Simulation summary

| Formula | Symmetry | Case | Method | D(E) averaged from about 0.4 eV below to about 0.4 eV above EF [states/eV per atom] |
|---|---|---|---|---|
| Ge₂Si₂Ti₃V | Pmmm | - | hybrid DFT (HSE06) | 0.402 |
| tin germanide Sn₂Ge₃ | C2 | In at the Sn position (next to 2 Ge and 2 Sn), on 1 of 12 sublattice sites | HSE12s | 0.154 |
| iridium indium selenide Ir₄InSe₈ | I4̄m2 | Pt at the Ir position, on 1 of 8 sublattice sites | r2SCAN+SOC | 0.374 |
| As₂Ga₃InN₂ | Cmm2 | neutral vacant Ga site (site 1 of 2), calculated in a cell of 32 atoms | r2SCAN+SOC | 0.144 |
| Ge₅NbSi₃Ti₃ | P2 | - | DFT (PBEsol) | 0.309 |
| Sn4S4Se3Te | Pm | neutral S vacancy (site 4 of 4), 24-atom cell | HSE06+D3(BJ) | 0.038 |
| Ba3AuGa | Fmmm | - | DFT (PBEsol) | 0.834 |
| Ge₃Si₅Ta₂Ti₆ | Pm | Zr at the Ta position (next to 3 Ge, 5 Si, 2 Ta and 2 Ti), on 1 of 4 sublattice sites | r2SCAN+SOC | 0.528 |
| LaNi4Si | Cmmm | - | r2SCAN+rVV10+SOC | 0.590 |
| gallium aluminum arsenide Ga₃Al₂As₅ | C2/m | - | DFT-LDA | 0.464 |
| intermetallic V₃W₅ | P4/mmm | - | r2SCAN+D3(BJ) | 0.592 |
| Ge₄SiSn | P1 | - | r2SCAN+rVV10+SOC | 0.034 |